First-principles data

Compound; Symmetry; System; Theory; Remark; Result
Ir5Rh4; I4/mmm; -; PET-MAD-S 1.6 (machine-learned potential); -; average volume per atom 14 A^3/atom
monoclinic PdZrSrTe3; P21/m; (0 1 0) surface plane, thickness t = 8.2 Å; LDA; doubtful: it includes the strain energy of another functional's geometry; specific surface energy 0.7 J/m²
MgHfNiZn; F-43m; (110) surface, 6.7 Å film; r2SCAN+rVV10; -; work function φ 4.2 eV
tetragonal PdPt5; P4/mmm; -; r2SCAN; -; "a-axis length 2.784 Å; c 11.77 Å; crystal density 19.69 g cm⁻³; average nearest-neighbor distance 2.777 Å; shortest interatomic contact 2.771 Å"
orthorhombic ordered Sn0.125Ge0.25Si0.625; Amm2; substitutional lead impurity at the tin site, on 1 of 4 sublattice sites; WC; doubtful: it includes the strain energy of another functional's geometry; substitution energy 0.8 eV
tetragonal AlTaY; P4/nmm; neutral aluminum monovacancy, cell size N_atoms = 24; r2SCAN; -; "mean outward NN displacement Δr around the defect -0.033 Å; largest host-atom relaxation distance 0.106 Å"
monoclinic TlBeBr3; C2/m; -; r2SCAN; -; directionally averaged hole effective mass (harmonic mean) 1.526 m_0
orthorhombic CuYS2; P212121; (0 0 1) surface plane, thickness t = 18.5 Å; r2SCAN; -; "average nearest-neighbor distance 2.400 Å; film thickness (nucleus to nucleus) 18.39 Å; shortest interatomic contact 2.188 Å"
monoclinic PtPdCo4Ni2; Pm; -; HSE12s; -; computed Eg 0.0 eV
Ba2SrMg3O6; C2; -; mBEEF; -; average volume per atom 16 A^3/atom
rhombohedral Ag3SrSe3; R-3; substitutional gold impurity at the silver site, on 1 of 12 sublattice sites; PBEsol; -; N(E) within ~0.4 eV of EF 0.635 states/eV per atom
Fe8Ir; I4/mmm; -; r2SCAN; -; "N(E) within ~0.2 eV of EF 0.628 states/eV per atom; DOS spin polarization near EF -48.11 %; largest on-site spin moment 2.882 μ_B"
tetragonal NbTiSe; P4/nmm; two-dimensional (2D) nanosheet, 1-layer; LDA; -; cleavage energy Ecl 0.4 J/m²
tetragonal InPt6Cr; P4/mmm; -; r2SCAN+rVV10; -; "N(E) within ~0.4 eV of EF 0.883 states/eV per atom; DOS spin polarization near EF 38.32 %; largest on-site spin moment 3.087 μ_B"
monoclinic CaH4O2BrCl; Cm; -; WC; -; enthalpy of formation -1.5 eV atom⁻¹
Y2SSeH2; P-3m1; -; SG4; -; "ε∞ (isotropic average) 8.441; long-wavelength index of refraction (isotropic average) 2.905"
hexagonal PdScSi; P-6m2; -; PBEsol; -; lowest Γ-point phonon frequency excluding acoustic modes (imaginary reported as negative) 108.8 1/cm
NpOs2Si2; I4/mmm; -; LDA; -; "N(E) within ~0.2 eV of EF 2.294 states/eV per atom; DOS spin polarization near EF 74.40 %; largest on-site spin moment 3.236 μ_B"
Al2PSb; I-42d; S substituting for Sb, 1 in 10; TASK; -; "computed largest spacing between adjacent energy levels near the Fermi level 1.932 eV; computed gap between the highest occupied and lowest unoccupied levels 0.000 eV"
PtTa2Se6; -; neutral Ta vacancy in a sheet, 27-atom cell, from the pure elements; r2SCAN+D3(BJ)-ATM; doubtful: it includes the strain energy of another functional's geometry; E_form 5.4 eV
monoclinic Sn4TiSe10; C2/m; two-dimensional (2D) nanosheet, 2 monolayers; r2SCAN+D3(BJ); -; electron affinity χ 5.7 eV
Si8Ge5Sn3; P1; neutral Si vacancy (site 6 of 8), 32-atom cell, from the pure elements; PBEsol; -; E_form 0.8 eV
tetragonal NiPtFe2; I4/mmm; (1 0 0) surface plane, thickness t = 5.5 Å; r2SCAN; -; net spin moment 1.9 μB/atom
tetragonal SnPb3Se4; I4/mmm; (1 0 0) surface plane, thickness t = 9.1 Å; PBEsol; -; specific surface energy 0.3 J/m²